| Formula | Space group | Case | Theory | Remark | Result | expt. |
|---|---|---|---|---|---|---|
| PbGeO4 | P-421m | - | HISS | - | average volume per atom 11.1 Å3/atom | - |
| Hg3Se2Te | Imm2 | - | PBEsol | - | average volume per atom 30.6 Å3/atom | - |
| Nb2TiMo | Cmm2, #35 | - | SCAN | - | average volume per atom 16.9 Å3/atom | - |
| Li2TiCrS4 | P2/m, #10 | - | r2SCAN | - | mass per unit volume 3.091 g/cm^3; average nearest-neighbour interatomic distance 2.488 angstrom; unit cell dimension a 6.156 angstrom; unit-cell parameter b 3.525 angstrom; cell length c 6.324 angstrom; cell angle beta (conventional cell) 108.7 degrees | - |
| Ni2InSn | P-6m2, #187 | - | PBEsol | - | average volume per atom 16.9 Å3/atom | - |
| BaNi2Si | R-3m, #166 | - | HSE06 | - | θ_D^el 268.0 K | - |
| ZnSbAs2 | Cm | - | r2SCAN | - | average volume per atom 22.3 Å3/atom | - |
| Li2GeN2 | I4/mmm, #139 | - | GW (G₀W₀@PBE) | - | theoretical smallest direct gap 3.735 eV | - |
| CsKAg2ZrS4 | P2, #3 | -1.2% (010) biaxial strain | HSE06 | - | theoretical energy band gap 2.95 eV | - |
| SrClI | P3m1, #156 | - | r2SCAN+rVV10 | - | theoretical energy band gap 4.67 eV | - |
| Zn4SeS2Te | I-4, #82 | -2% (100) biaxial strain | Stillinger-Weber (force field) | - | average volume per atom 22.4 Å3/atom | - |
| spinel MgGa2O4 | Fd-3m | - | r2SCAN | - | Γ-point frequency of the computational cell's topmost phonon branch 706.5 1/cm | - |
| Ba3As2Sb | P-62m, #189 | - | r2SCAN | without LO-TO splitting | maximum zone-center phonon frequency (no LO-TO splitting) 196 1/cm | - |
| BaSrPF | P4/nmm | - | r2SCANh | - | theoretical smallest direct gap 2.353 eV | - |
| ScPtPdIn | F-43m, #216 | (111) biaxial strain, ε_∥ = -3.6%, ε_⊥ = 0 | PBEsol | - | density of electronic states g(E) within roughly 0.2 eV on either side of the Fermi level 0.449 states/eV per atom; mean Fermi speed 6.680 10⁵ m/s; strain energy 54.53 meV per atom; mean biaxial stress (tension positive) -15.60 GPa | - |
| IrCoAl2 | Fm-3m, #225 | - | optB88-vdW | - | theoretical energy band gap 0.00 eV | - |
| CdZn2S3 | Imm2, #44 | - | PBEsol | - | formation energy per atom -0.75 eV atom⁻¹ | - |
| BeCd3S4 | I-42m, #121 | cell parameters taken from BeCd3Se4 | GW (G₀W₀@HSE06) | - | theoretical energy band gap 2.63 eV | - |
| La3CuGe3 | Imm2, #44 | -1% (001) biaxial strain | PBEsol | - | density of electronic states g(E) within roughly 0.2 eV on either side of the Fermi level 0.795 states/eV per atom; strain energy 2.015 meV per atom; mean biaxial stress (tension positive) -1.402 GPa | - |
| Sc2NiPd | P4/mmm | - | MACE-MPA-0 (machine-learned potential) | - | lowest zone-center optical phonon frequency (negative if imaginary) 100.9 1/cm | - |
| CuAu-I-type PtMn | - | uniaxial strain ε = +1.6% along [001] | rev-vdW-DF2+SOC | doubtful: the run may have ended in a false, metastable or unconverged electronic or spin state | density of electronic states g(E) within roughly 0.4 eV on either side of the Fermi level 0.614 states/eV per atom; largest single-site spin moment (m_max) 3.576 μB | unstrained PtMn (tetragonal, P4/mmm): ordered moment 4.3 μB (for Mn, 290 K) |
| Sb4Se3 | Pnma | - | HSE06+D3(BJ) | - | theoretical smallest direct gap 1.921 eV | - |
| IrB | Immm, #71 | - | PBEsol | - | average volume per atom 10.9 Å3/atom | - |
| Cu3In2ScO6 | C2/m, #12 | - | PBEsol | doubtful | harmonic average of the effective mass of holes over crystal directions 2.807 m₀ | - |
| W3Al5 | Pmmm, #47 | - | HSE06 | - | theoretical energy band gap 0.00 eV | - |
| ZrVBr6 | P-31m | - | r2SCAN+D3(BJ)-ATM | - | magnetic moment per atom 0.00 Bohr magnetons per atom | - |
| WMo5 | C2/m, #12 | - | HSE06 | without LO-TO splitting | maximum zone-center phonon frequency (no LO-TO splitting) 273 1/cm | - |
| AsGaO2S | P4mm | - | PBEsol | without LO-TO splitting | maximum zone-center phonon frequency (no LO-TO splitting) 595 1/cm | - |
| K2TlPO4 | Imm2, #44 | - | r2SCAN | - | average volume per atom 17.2 Å3/atom | - |
| K3RbAu2Sb2 | Pm | - | r2SCAN | - | harmonic average of the effective mass of holes over crystal directions 1.294 m₀; Hill-averaged shear modulus G_H 8.03 GPa; modulus of elasticity (Hill average) 21.02 GPa; VRH Poisson's ratio 0.309; speed of sound (longitudinal, polycrystalline) 2.414 km s⁻¹ | - |
| CaLaTi4Ir6 | I4/mmm | - | LDA | doubtful: it includes the strain energy of another functional's geometry | formation energy per atom -0.75 eV atom⁻¹ | - |
| KRbCu2ZrTe4 | P2, #3 | - | HSE06 | - | lowest zone-center optical phonon frequency (negative if imaginary) 53.91 1/cm | - |